DFT results

## aqueous cleavage of the Si-H bond of SiH3-H by F⁻ with NH4⁺, 3 further explicit waters, etchant at 1 mol/L, its parts already together, associative path
ωB97M-V/SMD//B3LYP-D4 results
remark: this method missed its lab check; the change with temperature is unreliable
overall free-energy barrier ΔG‡ (80 °C, largest climb from the reactants or any earlier minimum): 94.2 kJ/mol
base-10 logarithm of the per-bond Eyring rate in s⁻¹ at 80 °C and a pre-associated etchant concentration of 1 mol L⁻¹: -1.1

## aqueous cleavage of the Si-O bond of SiF-O at a bridgehead of the cage Si(OSiH2O)3SiH (a cluster model of SiO2) by HF with H3O⁺, 3 further explicit waters, etchant at 1 mol/L, its parts already together, associative path
ωB97M-V/SMD//B3LYP-D4 results
remark: this method missed its lab check; the change with temperature is unreliable
overall free-energy barrier ΔG‡ (80 °C, largest climb from the reactants or any earlier minimum): 77.3 kJ/mol
base-10 logarithm of the per-bond Eyring rate in s⁻¹ at 80 °C and a pre-associated etchant concentration of 1 mol L⁻¹: 1.4

## the aqueous cleavage of the Si-H bond of Si(OH)3-H by HF2⁻ with NH4⁺, 3 further explicit waters, etchant at 1 mol/L, its parts already together, associative path
ωB97M-V/SMD//B3LYP-D4 results
remark: this method missed its lab check; the change with temperature is unreliable
overall free-energy barrier ΔG‡ (80 °C, largest climb from the reactants or any earlier minimum): 71.5 kJ/mol
base-10 logarithm of the per-bond Eyring rate in s⁻¹ at 80 °C and a pre-associated etchant concentration of 1 mol L⁻¹: 2.3

## HF$_2$⁻-induced splitting of VO(OH)$_2$-OVO(OH)$_2$ (V$_2$O$_5$ model cluster) at its V–O bond under aqueous conditions, 3 further explicit waters, etchant at 1 mol/L, a path on which the metal first binds the new group
ωB97M-V/SMD//B3LYP-D4 results
remark: this method missed its lab check; the change with temperature is unreliable; the metal has fewer neighbors than in many solids, so may react far more easily than its film; the metal may hold too few waters; ωB97M-V's barriers on metals are below measured ones; forms with a further bridge, which can be much lower, were left out
overall free-energy barrier ΔG‡ (80 °C, largest climb from the reactants or any earlier minimum): 40.9 kJ/mol
log10 of the Eyring rate constant per bond (s⁻¹) at 80 °C and 1 M etchant: 6.8

## aqueous etch step in which H2O cleaves the Ge-Ge bond of GeH(GeH$_3$)$_2$-GeH$_3$ (cluster model of Ge) with assistance from NH$_3$, 3 further explicit waters, etchant at 1 mol/L, direct path with no adduct
ωB97M-V/SMD//B3LYP-D4 results
remark: this method missed its lab check; the change with temperature is unreliable; ωB97M-V's barriers for Ge and SiGe are far above those from measured etch rates
overall free-energy barrier ΔG‡ (80 °C, largest climb from the reactants or any earlier minimum): 158.6 kJ/mol
log10 of the Eyring rate constant per bond (s⁻¹) at 80 °C and 1 M etchant: -10.6

## oxidation in aqueous solution of the Si-Si bond in SiH-Si at a corner atom of a ten-silicon-atom cage capped with H, mimicking a (111) face, by H$_2$O$_2$ together with HF, 3 further explicit waters, etchant at 1 mol/L, its parts already together, one-step oxidation
ωB97M-V/SMD//B3LYP-D4 results
remark: this method missed its lab check; the change with temperature is unreliable
overall free-energy barrier ΔG‡ (80 °C, largest climb from the reactants or any earlier minimum): 143.1 kJ/mol
base-10 logarithm of the per-bond Eyring rate in s⁻¹ at 80 °C and a pre-associated etchant concentration of 1 mol L⁻¹: -8.3

## NbO(OH)2-NHNbO(OH)2 + H2O reaction (aq, Nb–N cleavage, cluster model of oxidized Nb nitride surface), 3 further explicit waters, in pure water, hydrolysis
ωB97M-V/SMD//B3LYP-D4 results
remark: this method missed its lab check; the change with temperature is unreliable; the metal has fewer neighbors than in many solids, so may react far more easily than its film; the metal may hold too few waters; ωB97M-V's barriers on metals are below measured ones; forms with a further bridge, which can be much lower, were left out
overall free-energy barrier ΔG‡ (80 °C, largest climb from the reactants or any earlier minimum): 27.6 kJ/mol
log10 of the Eyring rate constant per bond (s⁻¹) in pure water at 80 °C: 8.8
overall free-energy barrier ΔG‡ (160 °C, largest climb from the reactants or any earlier minimum): 27.0 kJ/mol
log10 of the Eyring rate constant per bond (s⁻¹) in pure water at 160 °C: 9.7

## Ge-Si bond-breaking step in wet etching of SiGe (modeled by the Ge(SiH$_3$)(OH)$_2$-SiH$_3$ cluster) by liquid water, 6 further explicit waters, in pure water, direct path with no adduct
ωB97M-V/SMD//B3LYP-D4 results
remark: this method missed its lab check; the change with temperature is unreliable; ωB97M-V's barriers for Ge and SiGe are far above those from measured etch rates
overall free-energy barrier ΔG‡ (80 °C, largest climb from the reactants or any earlier minimum): 162.6 kJ/mol
log10 of the Eyring rate constant per bond (s⁻¹) in pure water at 80 °C: -11.2
overall free-energy barrier ΔG‡ (160 °C, largest climb from the reactants or any earlier minimum): 178.9 kJ/mol
log10 of the Eyring rate constant per bond (s⁻¹) in pure water at 160 °C: -8.6